polar o-phase (Pca21) ZrO2 (110) film with 8 layers of metal ions and vacuum on both sides, P ∥ c, 3 H2O(ads) per face, 37 Å² cell
functional: r2SCAN+rVV10
remark: not checked against measurements
surface stress along the cell's 5.08 Å edge (positive if tensile): -0.36 N/m
surface stress perpendicular to the cell's 5.08 Å edge (positive if tensile): -0.49 N/m
magnitude of the shear surface stress along the cell's 5.08 Å edge: 0.00 N/m